Simulation summary

Compound  Case  Functional  Remark  O IAO charge (ground state) [e]
amorphous SiO2 capped with amorphous HfO2  O atom (bonded to 3 Hf at 2.06 to 2.12 Å; 3.6 Å from the defect's centre; 2.0 Å into the amorphous HfO2 from the interface) at an O vacancy with added H (charge +1; at the interface) in a stack  hybrid DFT (HSE06)  one small model of the interface  -0.78